DFT-r2SCAN run on ZrVB4 (space group P6/mmm) finished: phonon-limited in-plane resistivity ρ_ab at 300 K = 7.812 uOhm cm, c-axis electron-phonon resistivity at 300 K = 11.70 uOhm cm, electron-phonon interaction constant lambda = 0.346, electronic mean free path at T = 300 K = 11.57 nm
DFT-r2SCAN run on Ba2SrZn2 (space group P-3m1) finished: phonon-limited in-plane resistivity ρ_ab at 300 K = 122.5 uOhm cm, c-axis electron-phonon resistivity at 300 K = 74.22 uOhm cm, electron-phonon interaction constant lambda = 0.753, electronic mean free path at T = 300 K = 2.385 nm
DFT-r2SCAN run on YZr2Rh (space group P4mm) finished: phonon-limited in-plane resistivity ρ_ab at 300 K = 79.08 uOhm cm, c-axis electron-phonon resistivity at 300 K = 172.1 uOhm cm, electron-phonon interaction constant lambda = 1.228, electronic mean free path at T = 300 K = 1.629 nm
DFT-PBEsol run on Mo5W3 (space group P4/mmm) finished: phonon-limited in-plane resistivity ρ_ab at 300 K = 5.476 uOhm cm, c-axis electron-phonon resistivity at 300 K = 6.383 uOhm cm, electron-phonon interaction constant lambda = 0.337, electronic mean free path at T = 300 K = 14.18 nm
DFT-r2SCAN run on NbPtSi (space group P63mc) (remark: doubtful) finished: phonon-limited in-plane resistivity ρ_ab at 300 K = 151.9 uOhm cm, c-axis electron-phonon resistivity at 300 K = 174.1 uOhm cm, electron-phonon interaction constant lambda = 1.471, electronic mean free path at T = 300 K = 1.056 nm
DFT-r2SCAN run on V2CuAl (space group P4/mmm) finished: phonon-limited in-plane resistivity ρ_ab at 300 K = 14.91 uOhm cm, c-axis electron-phonon resistivity at 300 K = 44.80 uOhm cm, electron-phonon interaction constant lambda = 0.414, electronic mean free path at T = 300 K = 4.814 nm
DFT-r2SCAN run on SrAl (space group I4/mmm) finished: phonon-limited in-plane resistivity ρ_ab at 300 K = 157.4 uOhm cm, c-axis electron-phonon resistivity at 300 K = 62.82 uOhm cm, electron-phonon interaction constant lambda = 1.014, electronic mean free path at T = 300 K = 2.601 nm
DFT-PBEsol run on Ba2NiCu (space group R3m), on the lattice of Ba2PtCu finished: phonon-limited in-plane resistivity ρ_ab at 300 K = 42.91 uOhm cm, c-axis electron-phonon resistivity at 300 K = 43.57 uOhm cm, electron-phonon interaction constant lambda = 0.349, electronic mean free path at T = 300 K = 4.899 nm
DFT-r2SCAN run on Ca2LaSc (space group P4mm), cell parameters taken from Ca2LaY (remark: doubtful) finished: phonon-limited in-plane resistivity ρ_ab at 300 K = 113.0 uOhm cm, c-axis electron-phonon resistivity at 300 K = 156.6 uOhm cm, electron-phonon interaction constant lambda = 0.262, electronic mean free path at T = 300 K = 4.926 nm
DFT-r2SCAN run on ScGaAl (space group P4/nmm) finished: phonon-limited in-plane resistivity ρ_ab at 300 K = 20.63 uOhm cm, c-axis electron-phonon resistivity at 300 K = 36.14 uOhm cm, electron-phonon interaction constant lambda = 0.354, electronic mean free path at T = 300 K = 5.692 nm
DFT-r2SCAN run on HfTaNb4N6 (space group P-6m2) finished: phonon-limited in-plane resistivity ρ_ab at 300 K = 30.16 uOhm cm, c-axis electron-phonon resistivity at 300 K = 52.96 uOhm cm, electron-phonon interaction constant lambda = 0.248, electronic mean free path at T = 300 K = 9.197 nm
DFT-PBEsol run on RuPt (space group P-3m1), cell parameters taken from RuNi finished: phonon-limited in-plane resistivity ρ_ab at 300 K = 9.576 uOhm cm, c-axis electron-phonon resistivity at 300 K = 12.47 uOhm cm, electron-phonon interaction constant lambda = 0.580, electronic mean free path at T = 300 K = 5.497 nm
DFT-r2SCAN run on TiZr2Zn3 (space group P4/mmm) (remark: doubtful) finished: phonon-limited in-plane resistivity ρ_ab at 300 K = 29.04 uOhm cm, c-axis electron-phonon resistivity at 300 K = 36.64 uOhm cm, electron-phonon interaction constant lambda = 0.080, electronic mean free path at T = 300 K = 18.18 nm
DFT-r2SCAN run on CuAl4Si (space group R-3m) finished: phonon-limited in-plane resistivity ρ_ab at 300 K = 10.39 uOhm cm, c-axis electron-phonon resistivity at 300 K = 24.72 uOhm cm, electron-phonon interaction constant lambda = 0.459, electronic mean free path at T = 300 K = 10.25 nm
DFT-PBEsol run on RuNiAgAl2 (space group I4mm), +2.25% biaxial strain in the (001) plane, other dimensions held finished: phonon-limited in-plane resistivity ρ_ab at 300 K = 11.64 uOhm cm, c-axis electron-phonon resistivity at 300 K = 15.29 uOhm cm, electron-phonon interaction constant lambda = 0.234, electronic mean free path at T = 300 K = 10.47 nm
DFT-r2SCAN run on Ti4CSb2N (space group P-3m1) finished: phonon-limited in-plane resistivity ρ_ab at 300 K = 19.55 uOhm cm, c-axis electron-phonon resistivity at 300 K = 39.33 uOhm cm, electron-phonon interaction constant lambda = 0.415, electronic mean free path at T = 300 K = 5.869 nm
DFT-r2SCAN run on NiAs-type TiAs, under 6 GPa finished: phonon-limited in-plane resistivity ρ_ab at 300 K = 43.73 uOhm cm, c-axis electron-phonon resistivity at 300 K = 20.19 uOhm cm, electron-phonon interaction constant lambda = 0.330, electronic mean free path at T = 300 K = 4.274 nm
DFT-r2SCAN run on Ti4N2PSe (space group P-6m2) finished: phonon-limited in-plane resistivity ρ_ab at 300 K = 26.10 uOhm cm, c-axis electron-phonon resistivity at 300 K = 21.44 uOhm cm, electron-phonon interaction constant lambda = 0.357, electronic mean free path at T = 300 K = 6.473 nm
DFT-r2SCAN run on PdRh2 (space group P-3m1) finished: phonon-limited in-plane resistivity ρ_ab at 300 K = 8.902 uOhm cm, c-axis electron-phonon resistivity at 300 K = 10.82 uOhm cm, electron-phonon interaction constant lambda = 0.441, electronic mean free path at T = 300 K = 5.338 nm
DFT-r2SCAN run on CaAg5Ga (space group I-4m2) finished: phonon-limited in-plane resistivity ρ_ab at 300 K = 21.03 uOhm cm, c-axis electron-phonon resistivity at 300 K = 22.88 uOhm cm, electron-phonon interaction constant lambda = 0.532, electronic mean free path at T = 300 K = 7.211 nm
DFT-r2SCAN run on PdCu5 (space group P-62m), cell parameters taken from PdZn5 finished: phonon-limited in-plane resistivity ρ_ab at 300 K = 4.806 uOhm cm, c-axis electron-phonon resistivity at 300 K = 5.729 uOhm cm, electron-phonon interaction constant lambda = 0.229, electronic mean free path at T = 300 K = 17.99 nm
DFT-PBEsol run on HfTaC2 (space group R-3m) finished: phonon-limited in-plane resistivity ρ_ab at 300 K = 15.07 uOhm cm, c-axis electron-phonon resistivity at 300 K = 13.62 uOhm cm, electron-phonon interaction constant lambda = 0.512, electronic mean free path at T = 300 K = 7.156 nm
DFT-PBEsol run on SrSi (space group R-3m) finished: phonon-limited in-plane resistivity ρ_ab at 300 K = 13.55 uOhm cm, c-axis electron-phonon resistivity at 300 K = 127.1 uOhm cm, electron-phonon interaction constant lambda = 0.411, electronic mean free path at T = 300 K = 10.07 nm
DFT-PBEsol run on SrMg2Si2 (space group I4/mmm), cell parameters taken from BaMg2Si2 finished: phonon-limited in-plane resistivity ρ_ab at 300 K = 44.86 uOhm cm, c-axis electron-phonon resistivity at 300 K = 36.52 uOhm cm, electron-phonon interaction constant lambda = 0.349, electronic mean free path at T = 300 K = 8.347 nm